Computed values

OCH3-covered SiO2(101) in the α-cristobalite phase with an areal density of 4.9 OCH3/nm², reaction MoCl5 → MoCl4* + Cl* (opening one of the surface's Si-O bonds), 1.63 nm² cell, gas at 10 Pa by transition-state theory on HSE06-D3(BJ)//r2SCAN+rVV10 (remark: r2SCAN+rVV10 missed its lab check on sticking probabilities; a lower path may exist; the product can fall back, so it assumes a further step that takes 1 s; with estimated vibrations) -> log10 of the net rate per site in s⁻¹, ignoring competing reactions (150 °C) -30.0, log10 of the net rate per site in s⁻¹, ignoring competing reactions (250 °C) -25.0, log10 of the net rate per site in s⁻¹, ignoring competing reactions (350 °C) -23.2, log10 of the net rate per site in s⁻¹, ignoring competing reactions (450 °C) -22.1
Ru(0001), with a quarter layer of O in hcp hollows (2×2), reaction MoCl5 → MoCl4* + Cl* at a full inhibitor layer of (dimethylamino)trimethylsilane (bound by SiMe3(NMe2) → SiC3H9* + C2H6N*; 1.1 per nm²), less one molecule per cell,, 1.76 nm² cell by r2SCAN+rVV10 (remark: not checked against measurements; an unconfirmed saddle; other bonds change too) -> transition-state energy (relative to the separated reactants) -4.26 eV, activation barrier (from the adsorbed state) 0.43 eV, shift of the transition-state energy by the inhibitor (inhibited less uninhibited surface, each at its best site) -0.05 eV
clean (111) surface of copper, reaction [C3H7O]* + HfCp(NMe2)3 → NMe2* + [C3H7O]Hf(C5H5)(NMe2)2 (HfCp(NMe2)3 = (cyclopentadienyl)tris(dimethylamido)hafnium) at a full inhibitor layer of isopropanol (bound by iPrOH → C3H7O* + ½ H2; 3.4 per nm²), less one molecule per cell,, 1.48 nm² cell by r2SCAN+rVV10 -> Bader charge of the reacting Cu atom at the transition state 0.21 e, Bader charge of the reacting O atom at the transition state -1.19 e, Bader charge of the reacting Hf atom at the transition state 2.42 e, Bader charge of the reacting N atom at the transition state -1.10 e
clean TiN(100), bis(acetylacetonato)dioxomolybdenum adsorbed, 1.78 nm² cell by rev-vdW-DF2//r2SCAN+rVV10 (remark: not checked against measurements; crowded by its periodic images; the adsorbed molecule has a nearly broken bond) -> molecular adsorption energy (negative if bound) -4.64 eV
amorphous HfO2 with 6.7 OH/nm², reaction HfCl4 → HfCl3* + Cl* at a full inhibitor layer of FC6H4NH2 (bound by FC6H4NH2 + OH* → C6H5NF* + H2O; 3.3 per nm²), 1.19 nm² cell, gas at 10 Pa by transition-state theory on rev-vdW-DF2//r2SCAN+rVV10 (remark: not checked against measurements; from a constrained structure, not a true saddle; one patch of a glass that a learned potential made; the top may be a constrained point on the way into the layer; the top of the way in, as none of the reaction's own was located; with estimated vibrations) -> log10 of the rate constant of the reaction from the adsorbed state in s⁻¹ (250 °C) 3.4
bare W(110), reaction Hf(NMe2)4 → C8H23HfN4* + H* (by C-H scission; Hf(NMe2)4 = tetrakis(dimethylamido)hafnium) at a full inhibitor layer of (dimethylamino)dimethyl(3,3,3-trifluoropropyl)silane (bound by SiMe2(C2H4CF3)(NMe2) → SiC6H13NF3* + CH3*; 1.3 per nm²), less one molecule per cell,, 1.48 nm² cell by r2SCAN+rVV10 -> Bader charge of the reacting W atom at the transition state 0.21 e, Bader charge of the reacting C atom at the transition state 0.17 e, Bader charge of the reacting H atom at the transition state -0.15 e
bare cubic-phase TaN(100) with a distortion, reaction HfCp(OMe)3 → C8H13HfO3* + H* (by C-H scission, on the surface's metal atoms; HfCp(OMe)3 = (cyclopentadienyl)trimethoxohafnium), 1.54 nm² cell by r2SCAN+rVV10 (remark: a structure isn't fully relaxed; the ideal slab's distortion is peculiar to this cell) -> Bader charge of the reacting Ta atom at the transition state 1.78 e, Bader charge of the reacting C atom at the transition state -0.53 e, Bader charge of the reacting H atom at the transition state -0.16 e
w-CoO(0001) with a bridging OH density of 5.7 × 10¹⁴ cm⁻² (Co native oxide model), reaction O-[C6H11]* + MoCl5 → O-MoCl4* + [C6H11]Cl* at a full inhibitor layer of 3-hexyne (bound by hexyne + H* → C6H11*; 2.8 per nm²), less one molecule per cell,, 1.40 nm² cell by r2SCAN+rVV10 (remark: not checked against measurements; other bonds change too) -> reaction energy (from the separated reactants to the adsorbed products) -2.77 eV
amorphous Al2O3 with 7.2 OH/nm², reaction O-H* + InCp → O-In* + CpH (InCp = (cyclopentadienyl)indium) at a full inhibitor layer of (dimethylamino)trimethylsilane (bound by SiMe3(NMe2) + H* → SiC3H9* + C2H7N; 2.7 per nm²), less one molecule per cell,, 1.11 nm² cell by r2SCAN+rVV10 (remark: one patch of a glass that a learned potential made; the slab has a lower form) -> reacting H-C distance at the transition state 1.39 Å, reacting In-O distance at the transition state 3.08 Å, reacting O-H distance at the transition state 1.31 Å, reacting In-C distance at the transition state (shortest of 5) 2.74 Å, reacting In-C distance at the transition state (longest of 5) 3.13 Å
amorphous Si3N4 with 4.3 NH2 and 4.3 NH per nm², carrying the product of N-H* + CoCp2 → N-Co(C5H5)* + CpH, reaction Co(C5H5)* + H2 → CoH* + CpH, 1.16 nm² cell, gas at 10 Pa by transition-state theory on HSE06-D3(BJ)//r2SCAN+rVV10 (remark: not checked against measurements; its edge-sharing tetrahedra may be unusually reactive; one patch of a glass that a learned potential made; the precursor's own reaction is doubtful; the reference surface relaxed to a lower form; the slab has a lower form) -> log10 of the reverse rate constant in s⁻¹ (250 °C) 11.9, Arrhenius activation energy of desorption of the gaseous product (250 °C) 0.73 eV, log10 of the rate constant of desorption of the gaseous product in s⁻¹ (250 °C) 10.2, log10 of the reaction probability per collision (250 °C) -10.4
Ru(0001) surface covered by disordered RuO2 with 3.8 OH/nm² (Ru native-oxide model), MoO2Br2 adsorbed, 1.57 nm² cell, gas at 10 Pa by transition-state theory on optB88-vdW//r2SCAN+rVV10 (remark: not checked against measurements; includes a change of the surface's moments; its electronic state is in doubt; one patch of a glass that a learned potential made; the adsorbed molecule has a nearly broken bond) -> log10 of the equilibrium fractional coverage by the intact molecule, ignoring reactions (250 °C) 0.0
amorphous MoO3 surface bearing 4.1 OH groups per square nanometer, a model of the native oxide on Mo metal, reaction O-[C5H5N]* + MoO2Cl2 → O-MoOCl2(O[C5H5N])* at a full inhibitor layer of pyridine (bound by pyridine → C5H4N* + H*; 2.0 per nm²), less one molecule per cell,, 1.46 nm² cell, gas at 10 Pa by transition-state theory on HSE06-D3(BJ)//r2SCAN+rVV10 (remark: not checked against measurements; a lower path may exist; a structure isn't fully relaxed; from a constrained structure, not a true saddle; its electronic state is in doubt; one patch of a glass that a learned potential made; with estimated vibrations) -> log10 of the rate constant of the reaction from the adsorbed state in s⁻¹ (400 °C) -9.2